At the PBE level, lanthanum yttrium oxide(010) (space group #12) (5.7 Å thick layer) shows an electron affinity of 1.35 eV. At the PBE+D3(BJ) level, a sheet of Bi2Te3 (space group R-3m) (3 layers) shows an electron affinity of 4.44 eV. As measured, Bi2Te3 (R-3m) has an electron affinity of 5.2 eV.